First-principles data

formula, symmetry, system, functional, remark, net magnetization [μB per atom]
Ga2Fe5Si, I4/mmm, (001) plane strained biaxially by +1.5%, r²SCAN, -, 1.25
Pd2NdSrAs2, Imm2, -, HSE06, -, 0.50
Mn2HfTeO8, Cmmm, spins ferromagnetic, ωB97X, -, 0.50
C10H24Cu2N4O8, P-1, under 2 GPa, LDA+U, not the ground state, 0.04